Calculated properties

Task: estimate the MACE-MPA-0 (machine-learned potential) result for Al4BaO7 (space group C2/c, no. 15) (uniaxial strain ε = +3.6% along [001]).
Answer: volume 14.6 Å^3/atom

Q: What does MS-B86bl give for Mo5PdTaTi (space group Immm, no. 71)?
A: The near-Fermi-level density of states (DOS, window half-width ≈ 0.2 eV) is 0.987 states/eV per atom.

Task: estimate the GGA-PBEsol result for Cd2CuV (space group P4/mmm, no. 123) (remark: not the ground state).
Answer: elastic stiffness coefficient c12 77.44 GPa, elastic stiffness coefficient c13 85.09 GPa, elastic stiffness coefficient c33 114.5 GPa, elastic stiffness coefficient c44 70.04 GPa, maximum spin magnetic moment on a single atom 1.752 μ_B and Poisson's ratio (Voigt–Reuss–Hill average) 0.315

Task: estimate the GGA-PBEsol result for Cl6GeSr (space group Fm-3m, no. 225).
Answer: CBM effective mass 0.46 m0

Q: What does HSE06 give for TaMo2WTe8 (space group Imm2) (remark: doubtful: it includes the strain energy of another functional's geometry)?
A: The E_form is -0.26 eV per atom.

Task: estimate the PBEsol+DMFT result for Ni3Se4V (space group Ima2, no. 46).
Answer: maximum long-time d-shell magnetic moment in the paramagnetic phase 0.768 μ_B, maximum instantaneous local moment of a d shell 2.016 μ_B and ratio of the quasiparticle effective mass to the band mass 1.691

Q: What does MACE-MPA-0 (machine-learned potential) give for BaMn2As2 (space group I4/mmm) (+2% biaxial strain in the (100) plane)?
A: The strain energy per atom is 6.024 meV/atom and the mean in-plane stress σ∥ (positive = tensile) is 2.215 GPa.

Q: What does HSE06 give for C3Mo2Nb4 (space group P3m1, no. 156)?
A: The near-Fermi-level density of states (DOS, window half-width ≈ 0.2 eV) is 0.331 states/eV per atom.

Task: estimate the TASK result for Se4SiY5 (space group I4/m, no. 87).
Answer: computed band gap 0.00 eV

Task: estimate the mBJ result for Cd4Se5Sn (space group I-4, no. 82).
Answer: CBM effective mass 2.83 m0

Q: What does rVV10 give for NO2 (space group P-1, no. 2) (pressurized to 6 GPa) (remark: doubtful)?
A: The orientationally averaged effective hole mass (harmonic average) is 0.923 m0.

Task: estimate the r²SCAN result for HfO10SnW2 (space group Cm, no. 8).
Answer: average distance from the Sn site to its 5 nearest neighbors 2.030 Å

Q: What does rev-vdW-DF2 give for C26H10F4S4 (space group P21/c, no. 14) (pressurized to 0.5 GPa) (remark: doubtful)?
A: The orientationally averaged effective hole mass (harmonic average) is 4.781 m0.

Task: estimate the HSE06+D3 result for C6H4N2O (space group P21/c) (at 0.5 GPa).
Answer: computed band gap 3.47 eV

Task: estimate the PBEsol+DMFT result for NiRuSc2 (space group Fm-3m, no. 225).
Answer: maximum long-time d-shell magnetic moment in the paramagnetic phase 0.086 μ_B, maximum instantaneous local moment of a d shell 1.415 μ_B and ratio of the quasiparticle effective mass to the band mass 1.212

Q: What does rVV10 give for CoMnZn2 (space group P4/mmm, no. 123)?
A: The magnetic moment per atom is 1.11 Bohr magnetons per atom.